DFT results

SrZrPt2Zn2 (P-3m1)
functional: r2SCAN+SOC
formation energy from the elements: -0.8 eV per atom